Relaxed structures from a DFT study of the reaction N-SiF3* + NH3 → N-SiF2(NH2)* + HF (co-reactant's ligand exchange; following N-H* + SiF4 → N-SiF3* + HF; the grafted Si is bonded to one NH of the surface) on β-Si3N4(0001) with 6.0 NH2 and 6.0 NH per nm²

They can include metastable forms, forms that only their symmetry keeps from distorting, and reference structures, such as a clean host or a free molecule. Many lattices were held, and may come from another functional. Learned potentials proposed many of the starting structures, and made any amorphous part.

A slab (3 F, 44 H, 69 N and 46 Si atoms), relaxed in r2SCAN+rVV10 with the first 60 atoms held:
162
Lattice="13.1581 0 0 -6.5791 11.3953 0 0 0 25" pbc="T T F"
H 10.907 0.976 6
H 6.859 1.361 6
H 1.971 1.461 6
H 4.328 4.775 6
H 0.28 5.159 6
H 8.55 5.26 6
H -2.251 8.573 6
H 6.859 8.958 6
H 1.971 9.058 6
H 4.546 1.866 6.36
H -0.657 2.727 6.36
H 9.268 3.005 6.359
H -2.033 5.664 6.36
H 5.922 6.525 6.36
H 2.69 6.803 6.359
H 4.546 9.463 6.36
H -0.657 10.323 6.36
H -3.89 10.602 6.359
N 8.772 0 7.197
Si 10.487 0.212 7.197
Si 7.731 1.378 7.197
Si 1.52 2.207 7.197
N -0.203 2.392 7.197
N 4.609 2.426 7.197
N 8.752 2.779 7.197
N 2.193 3.798 7.197
Si 3.908 4.011 7.197
Si 1.152 5.177 7.197
Si 8.099 6.006 7.197
N -1.97 6.225 7.197
N 6.376 6.19 7.197
N 2.173 6.577 7.197
N -4.386 7.597 7.197
Si -2.672 7.809 7.197
Si 7.731 8.975 7.197
Si 1.52 9.804 7.197
N -0.203 9.989 7.197
N 4.609 10.023 7.197
N -4.406 10.375 7.197
N 4.386 0 8.649
N 10.985 1.02 8.649
N 1.97 1.372 8.649
N 6.782 1.406 8.649
Si 5.059 1.591 8.649
Si -1.152 2.42 8.649
Si 9.251 3.586 8.649
N -2.193 3.798 8.649
N 4.406 4.818 8.649
N 0.203 5.205 8.649
N 8.549 5.171 8.649
Si -1.52 5.39 8.649
Si 5.427 6.218 8.649
Si 2.672 7.384 8.649
N 4.386 7.597 8.649
N -2.173 8.617 8.649
N 1.97 8.969 8.649
N 6.782 9.003 8.649
Si 5.059 9.188 8.649
Si -1.152 10.017 8.649
Si -3.908 11.183 8.649
Si 10.492 0.201 10.102
Si 7.738 1.39 10.103
Si 1.504 2.208 10.102
N -0.22 2.392 10.095
N 4.617 2.414 10.094
N 8.761 2.791 10.094
N 2.192 3.799 10.132
Si 3.913 3.998 10.101
Si 1.158 5.189 10.103
Si 8.087 6.007 10.102
N -1.961 6.212 10.094
N 6.361 6.19 10.093
N 2.183 6.59 10.095
N -4.385 7.598 10.13
Si -2.664 7.798 10.103
Si 7.74 8.987 10.101
Si 1.504 9.803 10.101
N -0.22 9.987 10.094
N 4.616 10.01 10.095
N -4.4 10.391 10.094
N 2.192 11.393 10.131
N 4.382 0.003 11.642
N 10.989 1.002 11.556
N 1.95 1.379 11.556
N 6.794 1.422 11.555
Si 5.076 1.587 11.554
Si -1.164 2.407 11.558
Si 9.246 3.603 11.556
N -2.192 3.799 11.646
N 4.41 4.802 11.555
N 0.217 5.228 11.559
N 8.533 5.176 11.555
Si -1.506 5.386 11.557
Si 5.421 6.204 11.555
Si 2.675 7.398 11.552
N 4.39 7.597 11.648
N -2.168 8.6 11.556
N 1.946 8.966 11.56
N 6.798 9.016 11.555
Si 5.08 9.185 11.553
Si -1.17 10.008 11.552
Si -3.916 11.201 11.556
N -0.158 2.42 12.939
N 4.566 2.449 12.938
N 8.75 2.73 12.937
N 6.424 6.218 12.936
N -2.019 6.251 12.937
N -0.164 10.033 12.931
N 4.566 10.056 12.931
N -4.407 10.325 12.938
Si 10.476 0.233 13.024
Si 7.718 1.371 13.023
Si 1.536 2.21 13.021
Si 3.901 4.018 13.016
Si 1.144 5.159 13.022
Si 8.119 6.007 13.02
N 2.199 6.519 12.951
Si -2.681 7.826 13.022
Si 7.725 8.961 13.021
Si 1.525 9.831 13.002
N 8.77 0.005 13.169
N 2.195 3.8 13.179
N -4.386 7.598 13.181
H 4.146 1.816 13.621
H 9.502 2.692 13.627
H -0.503 3.089 13.629
H -2.439 5.619 13.62
H 3.007 6.374 13.566
H 6.083 6.896 13.618
H -3.648 10.279 13.621
H -0.504 10.715 13.612
H 4.252 9.419 13.658
H 1.897 7.912 14.185
N 10.902 1.121 14.435
N 6.73 1.285 14.43
N 2.105 1.383 14.425
N 4.334 4.937 14.415
N 0.145 5.104 14.426
N 8.679 5.179 14.427
N -2.24 8.727 14.426
N 1.982 8.917 14.409
N 6.723 8.89 14.428
H -0.53 5.848 14.547
H 1.798 0.43 14.567
H 11.876 1.33 14.6
H 6.058 2.021 14.592
H 8.364 4.23 14.575
H 5.314 5.146 14.55
H -1.259 8.927 14.57
H 6.109 9.671 14.614
H 10.419 0.851 15.281
H 7.212 1.014 15.277
H 2.06 1.92 15.281
H 3.899 4.63 15.275
H 0.64 4.915 15.288
H 8.64 5.719 15.281
H -2.674 8.414 15.284
H 7.207 8.604 15.269
Si 2.054 9.299 16.022
F 2.067 10.864 16.275
F 3.347 8.736 16.737
F 0.843 8.728 16.867

A slab (2 F, 46 H, 70 N and 46 Si atoms), relaxed in r2SCAN+rVV10 with the first 60 atoms held:
164
Lattice="13.1581 0 0 -6.5791 11.3953 0 0 0 25" pbc="T T F"
H 10.907 0.976 6
H 6.859 1.361 6
H 1.971 1.461 6
H 4.328 4.775 6
H 0.28 5.159 6
H 8.55 5.26 6
H -2.251 8.573 6
H 6.859 8.958 6
H 1.971 9.058 6
H 4.546 1.866 6.36
H -0.657 2.727 6.36
H 9.268 3.005 6.359
H -2.033 5.664 6.36
H 5.922 6.525 6.36
H 2.69 6.803 6.359
H 4.546 9.463 6.36
H -0.657 10.323 6.36
H -3.89 10.602 6.359
N 8.772 0 7.197
Si 10.487 0.212 7.197
Si 7.731 1.378 7.197
Si 1.52 2.207 7.197
N -0.203 2.392 7.197
N 4.609 2.426 7.197
N 8.752 2.779 7.197
N 2.193 3.798 7.197
Si 3.908 4.011 7.197
Si 1.152 5.177 7.197
Si 8.099 6.006 7.197
N -1.97 6.225 7.197
N 6.376 6.19 7.197
N 2.173 6.577 7.197
N -4.386 7.597 7.197
Si -2.672 7.809 7.197
Si 7.731 8.975 7.197
Si 1.52 9.804 7.197
N -0.203 9.989 7.197
N 4.609 10.023 7.197
N -4.406 10.375 7.197
N 4.386 0 8.649
N 10.985 1.02 8.649
N 1.97 1.372 8.649
N 6.782 1.406 8.649
Si 5.059 1.591 8.649
Si -1.152 2.42 8.649
Si 9.251 3.586 8.649
N -2.193 3.798 8.649
N 4.406 4.818 8.649
N 0.203 5.205 8.649
N 8.549 5.171 8.649
Si -1.52 5.39 8.649
Si 5.427 6.218 8.649
Si 2.672 7.384 8.649
N 4.386 7.597 8.649
N -2.173 8.617 8.649
N 1.97 8.969 8.649
N 6.782 9.003 8.649
Si 5.059 9.188 8.649
Si -1.152 10.017 8.649
Si -3.908 11.183 8.649
Si 10.493 0.201 10.103
Si 7.738 1.39 10.103
Si 1.505 2.208 10.102
N -0.22 2.392 10.094
N 4.618 2.414 10.095
N 8.76 2.791 10.094
N 2.192 3.799 10.132
Si 3.914 3.998 10.101
Si 1.158 5.189 10.102
Si 8.086 6.006 10.102
N -1.961 6.212 10.094
N 6.361 6.19 10.093
N 2.183 6.59 10.094
N -4.385 7.597 10.132
Si -2.665 7.797 10.102
Si 7.739 8.987 10.102
Si 1.504 9.803 10.102
N -0.22 9.988 10.093
N 4.617 10.01 10.096
N -4.4 10.39 10.095
N 2.193 11.393 10.134
N 4.382 0.004 11.642
N 10.989 1.002 11.556
N 1.95 1.378 11.556
N 6.797 1.419 11.556
Si 5.079 1.588 11.556
Si -1.163 2.408 11.556
Si 9.246 3.6 11.557
N -2.193 3.798 11.645
N 4.412 4.801 11.555
N 0.216 5.226 11.557
N 8.531 5.174 11.556
Si -1.506 5.386 11.556
Si 5.419 6.205 11.555
Si 2.673 7.398 11.552
N 4.39 7.597 11.647
N -2.168 8.601 11.555
N 1.944 8.966 11.56
N 6.797 9.016 11.557
Si 5.079 9.185 11.555
Si -1.169 10.01 11.55
Si -3.915 11.201 11.556
N -0.155 2.429 12.935
N 4.571 2.453 12.938
N 8.753 2.724 12.938
N 6.424 6.219 12.936
N -2.023 6.25 12.936
N 2.199 6.513 12.942
N -0.165 10.037 12.93
N 4.564 10.055 12.932
N -4.405 10.324 12.939
Si 10.478 0.234 13.025
Si 7.721 1.366 13.025
Si 1.538 2.211 13.02
Si 3.903 4.021 13.018
Si 1.146 5.157 13.018
Si 8.118 6.007 13.02
Si -2.684 7.825 13.017
Si 7.722 8.963 13.023
Si 1.524 9.821 13.01
N 2.197 3.799 13.18
N -4.388 7.599 13.185
N 2.194 11.393 13.185
H 4.166 1.82 13.63
H 9.51 2.673 13.623
H -0.495 3.105 13.62
H -2.446 5.617 13.616
H 2.999 6.385 13.57
H 6.084 6.901 13.616
H -3.651 10.284 13.625
H -0.5 10.731 13.601
H 4.256 9.423 13.664
H 1.861 7.899 14.22
N 10.915 1.143 14.422
N 6.731 1.28 14.432
N 2.099 1.379 14.426
N 4.334 4.941 14.414
N 0.144 5.103 14.422
N 8.681 5.175 14.424
N -2.225 8.725 14.422
N 1.952 8.904 14.414
N 6.722 8.89 14.43
H 11.897 1.358 14.529
H -0.533 5.847 14.53
H -1.235 8.916 14.515
H 1.78 0.428 14.558
H 6.091 2.038 14.62
H 8.381 4.218 14.556
H 5.311 5.154 14.56
H 6.09 9.656 14.62
H 10.531 0.765 15.28
H 7.216 0.956 15.261
H 2.024 1.914 15.281
H 3.877 4.666 15.274
H 0.647 4.94 15.285
H 8.621 5.706 15.283
H -2.614 8.365 15.284
H 7.206 8.607 15.272
Si 2.286 9.328 15.993
F 3.734 9.974 16.205
H 0.227 10.366 16.484
N 1.218 10.473 16.645
F 2.368 7.979 16.843
H 1.392 10.864 17.56

A slab (2 F, 46 H, 70 N and 46 Si atoms), relaxed in r2SCAN+rVV10 with the first 60 atoms held:
164
Lattice="13.1581 0 0 -6.5791 11.3953 0 0 0 25" pbc="T T F"
H 10.907 0.976 6
H 6.859 1.361 6
H 1.971 1.461 6
H 4.328 4.775 6
H 0.28 5.159 6
H 8.55 5.26 6
H -2.251 8.573 6
H 6.859 8.958 6
H 1.971 9.058 6
H 4.546 1.866 6.36
H -0.657 2.727 6.36
H 9.268 3.005 6.359
H -2.033 5.664 6.36
H 5.922 6.525 6.36
H 2.69 6.803 6.359
H 4.546 9.463 6.36
H -0.657 10.323 6.36
H -3.89 10.602 6.359
N 8.772 0 7.197
Si 10.487 0.212 7.197
Si 7.731 1.378 7.197
Si 1.52 2.207 7.197
N -0.203 2.392 7.197
N 4.609 2.426 7.197
N 8.752 2.779 7.197
N 2.193 3.798 7.197
Si 3.908 4.011 7.197
Si 1.152 5.177 7.197
Si 8.099 6.006 7.197
N -1.97 6.225 7.197
N 6.376 6.19 7.197
N 2.173 6.577 7.197
N -4.386 7.597 7.197
Si -2.672 7.809 7.197
Si 7.731 8.975 7.197
Si 1.52 9.804 7.197
N -0.203 9.989 7.197
N 4.609 10.023 7.197
N -4.406 10.375 7.197
N 4.386 0 8.649
N 10.985 1.02 8.649
N 1.97 1.372 8.649
N 6.782 1.406 8.649
Si 5.059 1.591 8.649
Si -1.152 2.42 8.649
Si 9.251 3.586 8.649
N -2.193 3.798 8.649
N 4.406 4.818 8.649
N 0.203 5.205 8.649
N 8.549 5.171 8.649
Si -1.52 5.39 8.649
Si 5.427 6.218 8.649
Si 2.672 7.384 8.649
N 4.386 7.597 8.649
N -2.173 8.617 8.649
N 1.97 8.969 8.649
N 6.782 9.003 8.649
Si 5.059 9.188 8.649
Si -1.152 10.017 8.649
Si -3.908 11.183 8.649
N 8.771 0 10.136
Si 10.494 0.201 10.104
Si 7.738 1.391 10.103
Si 1.505 2.208 10.102
N -0.219 2.392 10.094
N 4.618 2.413 10.094
N 8.759 2.792 10.095
N 2.194 3.799 10.132
Si 3.915 3.999 10.102
Si 1.159 5.189 10.102
Si 8.086 6.006 10.102
N -1.961 6.213 10.094
N 6.361 6.188 10.093
N 2.184 6.589 10.093
N -4.386 7.597 10.131
Si -2.665 7.798 10.103
Si 7.738 8.987 10.103
Si 1.505 9.804 10.099
N -0.219 9.99 10.092
N 4.617 10.01 10.096
N -4.401 10.39 10.094
Si -1.169 10.008 11.549
N 4.382 0.002 11.642
N 10.993 1.001 11.559
N 1.949 1.378 11.556
N 6.793 1.423 11.561
Si 5.073 1.587 11.555
Si -1.163 2.41 11.556
Si 9.25 3.604 11.556
N -2.19 3.801 11.643
N 4.417 4.797 11.557
N 0.218 5.225 11.557
N 8.533 5.175 11.556
Si -1.503 5.389 11.557
Si 5.422 6.204 11.556
Si 2.674 7.397 11.551
N 4.39 7.595 11.645
N -2.168 8.601 11.555
N 1.949 8.968 11.554
N 6.796 9.019 11.557
Si 5.077 9.184 11.556
Si -3.916 11.2 11.556
N -0.157 2.431 12.936
N 4.557 2.442 12.942
N 8.769 2.722 12.937
N 6.428 6.221 12.936
N -2.014 6.256 12.937
N 2.197 6.514 12.939
N -0.157 10.035 12.923
N 4.556 10.048 12.935
N -4.405 10.325 12.938
Si 10.483 0.231 13.029
Si 7.73 1.368 13.018
Si 1.535 2.211 13.019
Si 3.901 4.02 13.019
Si 1.146 5.159 13.019
Si 8.123 6.011 13.02
Si -2.677 7.829 13.024
Si 7.724 8.963 13.022
Si 1.533 9.818 13.004
N 8.774 0.001 13.19
N 2.196 3.799 13.18
N -4.383 7.602 13.183
H 4.107 1.811 13.609
H 9.532 2.663 13.614
H -0.494 3.113 13.619
H -2.429 5.623 13.623
H 2.989 6.403 13.58
H 6.088 6.903 13.616
H 4.2 9.416 13.649
H -3.644 10.277 13.618
H -0.523 10.679 13.621
H 1.838 7.919 14.244
N 10.921 1.133 14.43
N 2.102 1.377 14.422
N 4.34 4.934 14.415
N 0.147 5.103 14.424
N 8.688 5.177 14.422
N -2.241 8.731 14.431
N 1.993 8.92 14.406
N 6.721 8.891 14.427
H 1.791 0.423 14.549
N 6.743 1.344 14.451
H 11.901 1.365 14.526
H 6.029 2.066 14.463
H 5.317 5.157 14.549
H -0.522 5.851 14.546
H 8.393 4.219 14.552
H -1.265 8.907 14.625
H 6.074 9.65 14.592
H 10.558 0.729 15.286
H 7.322 1.425 15.282
H 2.028 1.906 15.281
H 3.896 4.652 15.278
H 0.648 4.92 15.285
H 8.64 5.704 15.283
H -2.722 8.444 15.274
H 7.206 8.635 15.277
H 0.083 10.87 15.801
Si 1.933 9.417 16.008
F 3.218 10.318 16.343
N 0.497 10.2 16.441
F 2.109 8.166 16.973
H 0.327 10.468 17.4

A slab (2 F, 46 H, 70 N and 46 Si atoms), relaxed in r2SCAN+rVV10 with the first 60 atoms held:
164
Lattice="13.1581 0 0 -6.5791 11.3953 0 0 0 25" pbc="T T F"
H 10.907 0.976 6
H 6.859 1.361 6
H 1.971 1.461 6
H 4.328 4.775 6
H 0.28 5.159 6
H 8.55 5.26 6
H -2.251 8.573 6
H 6.859 8.958 6
H 1.971 9.058 6
H 4.546 1.866 6.36
H -0.657 2.727 6.36
H 9.268 3.005 6.359
H -2.033 5.664 6.36
H 5.922 6.525 6.36
H 2.69 6.803 6.359
H 4.546 9.463 6.36
H -0.657 10.323 6.36
H -3.89 10.602 6.359
N 8.772 0 7.197
Si 10.487 0.212 7.197
Si 7.731 1.378 7.197
Si 1.52 2.207 7.197
N -0.203 2.392 7.197
N 4.609 2.426 7.197
N 8.752 2.779 7.197
N 2.193 3.798 7.197
Si 3.908 4.011 7.197
Si 1.152 5.177 7.197
Si 8.099 6.006 7.197
N -1.97 6.225 7.197
N 6.376 6.19 7.197
N 2.173 6.577 7.197
N -4.386 7.597 7.197
Si -2.672 7.809 7.197
Si 7.731 8.975 7.197
Si 1.52 9.804 7.197
N -0.203 9.989 7.197
N 4.609 10.023 7.197
N -4.406 10.375 7.197
N 4.386 0 8.649
N 10.985 1.02 8.649
N 1.97 1.372 8.649
N 6.782 1.406 8.649
Si 5.059 1.591 8.649
Si -1.152 2.42 8.649
Si 9.251 3.586 8.649
N -2.193 3.798 8.649
N 4.406 4.818 8.649
N 0.203 5.205 8.649
N 8.549 5.171 8.649
Si -1.52 5.39 8.649
Si 5.427 6.218 8.649
Si 2.672 7.384 8.649
N 4.386 7.597 8.649
N -2.173 8.617 8.649
N 1.97 8.969 8.649
N 6.782 9.003 8.649
Si 5.059 9.188 8.649
Si -1.152 10.017 8.649
Si -3.908 11.183 8.649
Si 10.492 0.202 10.101
Si 7.738 1.39 10.103
Si 1.505 2.208 10.102
N -0.219 2.393 10.095
N 4.617 2.413 10.095
N 8.76 2.792 10.094
N 2.193 3.799 10.132
Si 3.914 3.998 10.101
Si 1.158 5.188 10.102
Si 8.086 6.006 10.102
N -1.961 6.212 10.095
N 6.361 6.19 10.094
N 2.183 6.589 10.093
N -4.385 7.597 10.133
Si -2.664 7.798 10.103
Si 7.74 8.987 10.1
Si 1.504 9.803 10.102
N -0.22 9.988 10.094
N 4.617 10.011 10.093
N -4.401 10.39 10.095
N 2.193 11.393 10.13
Si 5.077 9.185 11.549
N 4.383 0.003 11.644
N 10.992 1.003 11.554
N 1.95 1.377 11.557
N 6.796 1.42 11.556
Si 5.078 1.588 11.557
Si -1.162 2.409 11.557
Si 9.245 3.601 11.557
N -2.193 3.798 11.647
N 4.411 4.801 11.555
N 0.216 5.223 11.557
N 8.531 5.175 11.557
Si -1.506 5.386 11.557
Si 5.418 6.205 11.554
Si 2.67 7.399 11.551
N 4.388 7.598 11.65
N -2.171 8.601 11.557
N 1.945 8.967 11.56
N 6.795 9.015 11.555
Si -1.168 10.008 11.554
Si -3.914 11.201 11.556
N -0.157 2.422 12.938
N 4.573 2.452 12.941
N 8.75 2.726 12.938
N 6.425 6.222 12.935
N -2.021 6.251 12.936
N 2.197 6.512 12.941
N -0.164 10.027 12.933
N 4.568 10.057 12.928
N -4.405 10.322 12.939
Si 10.475 0.236 13.019
Si 7.721 1.363 13.024
Si 1.537 2.209 13.022
Si 3.902 4.019 13.017
Si 1.144 5.156 13.019
Si 8.12 6.006 13.022
Si -2.68 7.825 13.023
Si 7.725 8.959 13.015
Si 1.525 9.823 13.013
N 8.774 0 13.161
N 2.197 3.798 13.181
N -4.388 7.598 13.188
H 4.164 1.819 13.63
H 9.505 2.68 13.624
H -0.502 3.091 13.628
H -2.431 5.618 13.624
H 2.997 6.385 13.568
H 6.075 6.883 13.627
H 4.191 9.416 13.62
H -3.641 10.269 13.617
H -0.504 10.702 13.62
H 1.866 7.911 14.196
N 10.902 1.123 14.43
N 6.743 1.266 14.437
N 2.105 1.379 14.425
N 4.338 4.941 14.413
N 0.146 5.103 14.425
N 8.676 5.174 14.427
N -2.236 8.726 14.427
N 1.985 8.911 14.407
N 6.715 8.927 14.437
H 6.137 9.755 14.547
H 1.804 0.424 14.558
H 11.876 1.338 14.587
H 6.086 2.008 14.631
H 8.374 4.219 14.564
H 5.32 5.127 14.562
H -0.517 5.856 14.551
H -1.254 8.932 14.558
H 10.433 0.82 15.275
H 7.233 0.958 15.268
H 2.05 1.911 15.283
H 3.877 4.663 15.27
H 0.645 4.911 15.284
H 8.637 5.707 15.286
H -2.653 8.396 15.288
H 7.267 8.78 15.275
H 4.637 8.425 15.704
Si 2.408 9.243 15.992
F 2.317 10.823 16.247
N 3.915 8.606 16.389
F 1.373 8.672 17.062
H 4.252 8.529 17.334

A slab (2 F, 46 H, 70 N and 46 Si atoms), relaxed in r2SCAN+rVV10 with the first 60 atoms held:
164
Lattice="13.1581 0 0 -6.5791 11.3953 0 0 0 25" pbc="T T F"
H 10.907 0.976 6
H 6.859 1.361 6
H 1.971 1.461 6
H 4.328 4.775 6
H 0.28 5.159 6
H 8.55 5.26 6
H -2.251 8.573 6
H 6.859 8.958 6
H 1.971 9.058 6
H 4.546 1.866 6.36
H -0.657 2.727 6.36
H 9.268 3.005 6.359
H -2.033 5.664 6.36
H 5.922 6.525 6.36
H 2.69 6.803 6.359
H 4.546 9.463 6.36
H -0.657 10.323 6.36
H -3.89 10.602 6.359
N 8.772 0 7.197
Si 10.487 0.212 7.197
Si 7.731 1.378 7.197
Si 1.52 2.207 7.197
N -0.203 2.392 7.197
N 4.609 2.426 7.197
N 8.752 2.779 7.197
N 2.193 3.798 7.197
Si 3.908 4.011 7.197
Si 1.152 5.177 7.197
Si 8.099 6.006 7.197
N -1.97 6.225 7.197
N 6.376 6.19 7.197
N 2.173 6.577 7.197
N -4.386 7.597 7.197
Si -2.672 7.809 7.197
Si 7.731 8.975 7.197
Si 1.52 9.804 7.197
N -0.203 9.989 7.197
N 4.609 10.023 7.197
N -4.406 10.375 7.197
N 4.386 0 8.649
N 10.985 1.02 8.649
N 1.97 1.372 8.649
N 6.782 1.406 8.649
Si 5.059 1.591 8.649
Si -1.152 2.42 8.649
Si 9.251 3.586 8.649
N -2.193 3.798 8.649
N 4.406 4.818 8.649
N 0.203 5.205 8.649
N 8.549 5.171 8.649
Si -1.52 5.39 8.649
Si 5.427 6.218 8.649
Si 2.672 7.384 8.649
N 4.386 7.597 8.649
N -2.173 8.617 8.649
N 1.97 8.969 8.649
N 6.782 9.003 8.649
Si 5.059 9.188 8.649
Si -1.152 10.017 8.649
Si -3.908 11.183 8.649
Si 10.493 0.201 10.103
Si 7.738 1.39 10.103
Si 1.505 2.208 10.102
N -0.22 2.391 10.095
N 4.618 2.414 10.095
N 8.761 2.791 10.094
N 2.192 3.799 10.132
Si 3.914 3.998 10.101
Si 1.158 5.189 10.102
Si 8.086 6.006 10.102
N -1.961 6.212 10.094
N 6.361 6.19 10.093
N 2.183 6.589 10.094
N -4.385 7.597 10.132
Si -2.665 7.798 10.102
Si 7.739 8.987 10.102
Si 1.504 9.803 10.102
N -0.22 9.988 10.093
N 4.617 10.01 10.096
N -4.4 10.39 10.095
N 2.193 11.393 10.133
N 4.383 0.004 11.643
N 10.989 1.002 11.557
N 1.951 1.378 11.556
N 6.797 1.419 11.556
Si 5.079 1.588 11.556
Si -1.164 2.408 11.557
Si 9.246 3.6 11.557
N -2.193 3.798 11.646
N 4.411 4.801 11.555
N 0.216 5.225 11.557
N 8.531 5.174 11.556
Si -1.506 5.385 11.556
Si 5.419 6.205 11.554
Si 2.673 7.398 11.551
N 4.39 7.597 11.647
N -2.168 8.601 11.556
N 1.944 8.966 11.56
N 6.797 9.017 11.557
Si 5.079 9.185 11.555
Si -1.169 10.01 11.551
Si -3.914 11.201 11.556
N -0.155 2.428 12.935
N 4.57 2.454 12.938
N 8.753 2.725 12.938
N 6.424 6.219 12.936
N -2.022 6.25 12.935
N 2.199 6.512 12.942
N -0.165 10.035 12.931
N 4.562 10.054 12.932
N -4.405 10.324 12.939
Si 10.477 0.233 13.025
Si 7.72 1.366 13.026
Si 1.538 2.211 13.02
Si 3.902 4.021 13.018
Si 1.146 5.158 13.018
Si 8.118 6.007 13.02
Si -2.684 7.824 13.017
Si 7.722 8.963 13.023
Si 1.525 9.821 13.01
N 2.197 3.799 13.18
N -4.388 7.599 13.185
N 2.193 11.394 13.186
H 4.168 1.821 13.63
H 9.508 2.675 13.624
H -0.496 3.103 13.621
H -2.443 5.617 13.617
H 3 6.384 13.569
H 6.083 6.899 13.616
H -3.651 10.285 13.625
H -0.501 10.73 13.601
H 4.248 9.421 13.661
H 1.87 7.899 14.217
N 10.916 1.139 14.424
N 6.729 1.284 14.431
N 2.098 1.379 14.427
N 4.333 4.94 14.415
N 0.146 5.105 14.423
N 8.679 5.176 14.425
N -2.224 8.722 14.423
N 1.957 8.903 14.413
N 6.721 8.892 14.43
H 11.898 1.352 14.533
H -0.528 5.85 14.536
H -1.233 8.903 14.523
H 1.778 0.43 14.561
H 6.091 2.043 14.62
H 8.377 4.22 14.561
H 5.31 5.152 14.563
H 6.089 9.658 14.617
H 10.53 0.761 15.281
H 7.205 0.947 15.26
H 2.026 1.916 15.281
H 3.873 4.667 15.273
H 0.649 4.937 15.285
H 8.627 5.709 15.283
H -2.622 8.366 15.283
H 7.205 8.61 15.273
Si 2.242 9.324 16.003
F 3.668 10.004 16.257
H 0.146 10.326 16.424
N 1.127 10.436 16.633
F 2.338 7.971 16.844
H 1.258 10.827 17.555

A slab (2 F, 46 H, 70 N and 46 Si atoms), relaxed in r2SCAN+rVV10 with the first 60 atoms held:
164
Lattice="13.1581 0 0 -6.5791 11.3953 0 0 0 25" pbc="T T F"
H 10.907 0.976 6
H 6.859 1.361 6
H 1.971 1.461 6
H 4.328 4.775 6
H 0.28 5.159 6
H 8.55 5.26 6
H -2.251 8.573 6
H 6.859 8.958 6
H 1.971 9.058 6
H 4.546 1.866 6.36
H -0.657 2.727 6.36
H 9.268 3.005 6.359
H -2.033 5.664 6.36
H 5.922 6.525 6.36
H 2.69 6.803 6.359
H 4.546 9.463 6.36
H -0.657 10.323 6.36
H -3.89 10.602 6.359
N 8.772 0 7.197
Si 10.487 0.212 7.197
Si 7.731 1.378 7.197
Si 1.52 2.207 7.197
N -0.203 2.392 7.197
N 4.609 2.426 7.197
N 8.752 2.779 7.197
N 2.193 3.798 7.197
Si 3.908 4.011 7.197
Si 1.152 5.177 7.197
Si 8.099 6.006 7.197
N -1.97 6.225 7.197
N 6.376 6.19 7.197
N 2.173 6.577 7.197
N -4.386 7.597 7.197
Si -2.672 7.809 7.197
Si 7.731 8.975 7.197
Si 1.52 9.804 7.197
N -0.203 9.989 7.197
N 4.609 10.023 7.197
N -4.406 10.375 7.197
N 4.386 0 8.649
N 10.985 1.02 8.649
N 1.97 1.372 8.649
N 6.782 1.406 8.649
Si 5.059 1.591 8.649
Si -1.152 2.42 8.649
Si 9.251 3.586 8.649
N -2.193 3.798 8.649
N 4.406 4.818 8.649
N 0.203 5.205 8.649
N 8.549 5.171 8.649
Si -1.52 5.39 8.649
Si 5.427 6.218 8.649
Si 2.672 7.384 8.649
N 4.386 7.597 8.649
N -2.173 8.617 8.649
N 1.97 8.969 8.649
N 6.782 9.003 8.649
Si 5.059 9.188 8.649
Si -1.152 10.017 8.649
Si -3.908 11.183 8.649
Si 10.493 0.201 10.102
Si 7.737 1.385 10.102
Si 1.504 2.208 10.102
N -0.222 2.393 10.097
N 4.618 2.413 10.095
N 8.76 2.79 10.096
N 2.192 3.798 10.131
Si 3.914 3.997 10.101
Si 1.159 5.189 10.102
Si 8.088 6.012 10.099
N -1.961 6.212 10.095
N 6.362 6.189 10.093
N 2.183 6.589 10.094
N -4.385 7.601 10.129
Si -2.664 7.799 10.103
Si 7.739 8.989 10.101
Si 1.505 9.803 10.101
N -0.219 9.987 10.094
N 4.619 10.01 10.095
N -4.401 10.392 10.095
N 2.194 11.392 10.127
Si 9.246 3.609 11.547
N 4.382 0.004 11.642
N 10.987 1.002 11.558
N 1.948 1.378 11.557
N 6.795 1.413 11.554
Si 5.078 1.587 11.556
Si -1.166 2.406 11.561
N 4.413 4.798 11.555
N 0.218 5.224 11.558
N 8.542 5.187 11.551
Si -1.503 5.388 11.557
Si 5.419 6.203 11.553
Si 2.674 7.399 11.551
N 4.391 7.596 11.645
N -2.168 8.601 11.556
N 1.948 8.968 11.559
N 6.799 9.015 11.556
Si 5.08 9.183 11.553
Si -1.168 10.01 11.552
Si -3.914 11.201 11.556
N -2.193 3.801 11.653
N -0.158 2.427 12.942
N 4.578 2.451 12.944
N 8.716 2.745 12.922
N 6.425 6.216 12.934
N -2.013 6.256 12.938
N 2.201 6.515 12.943
N -0.165 10.029 12.929
N 4.567 10.051 12.931
N -4.404 10.324 12.938
Si 10.469 0.219 13.024
Si 7.712 1.366 13.027
Si 1.539 2.21 13.022
Si 3.905 4.018 13.02
Si 1.15 5.16 13.019
Si 8.119 6.014 13.013
Si -2.674 7.832 13.027
Si 7.727 8.962 13.021
Si 1.526 9.824 13.009
N 8.767 0.009 13.15
N 2.198 3.798 13.18
N -4.38 7.599 13.184
H 4.165 1.818 13.63
H -0.489 3.111 13.625
H -2.386 5.62 13.64
H 3 6.388 13.572
H 6.086 6.898 13.615
H -3.641 10.274 13.617
H -0.517 10.687 13.626
H 9.273 2.99 13.73
H 4.222 9.422 13.653
H 1.911 7.928 14.211
N 2.104 1.378 14.424
N 4.331 4.942 14.414
N 0.15 5.107 14.428
N 8.641 5.172 14.443
N -2.244 8.73 14.431
N 1.988 8.932 14.416
N 6.725 8.894 14.428
N 10.994 0.904 14.525
H 11.968 1.191 14.521
N 6.772 1.284 14.458
H 1.804 0.421 14.555
H 5.305 5.167 14.562
H -0.485 5.884 14.562
H -1.274 8.943 14.615
H 6.086 9.662 14.588
H 6.081 1.985 14.675
H 8.115 4.341 14.684
H 10.444 1.667 14.901
H 8.697 5.782 15.25
H 7.23 0.892 15.273
H 2.041 1.908 15.284
H 3.87 4.678 15.274
H 0.668 4.923 15.279
H -2.715 8.455 15.283
H 7.217 8.653 15.278
H 3.257 11.156 15.93
Si 1.774 9.314 16.039
N 2.455 10.798 16.447
F 0.235 9.379 16.486
F 2.306 8.076 16.896
H 2.425 11.143 17.394
